{"compound": "In3NPAs", "space_group": "Cm", "system": "(010)-oriented surface, film thickness 8.1 Å", "method": "DFT-PBE", "surface energy σ [J/m²]": 0.51}
{"compound": "PdNi", "space_group": "Pmmn", "system": "(001)-oriented surface, film thickness 10.8 Å", "method": "EAM (force field)", "surface energy σ [J/m²]": 1.76}
{"compound": "TiTaSi4", "space_group": "F222", "system": "(110)-oriented surface, film thickness 6.3 Å", "method": "DFT-PBE", "surface energy σ [J/m²]": 2.41}
{"compound": "niobium diphosphide", "space_group": "C2/m", "system": "(100)-oriented surface, film thickness 11.6 Å", "method": "DFT-r2SCAN", "surface energy σ [J/m²]": 2.30}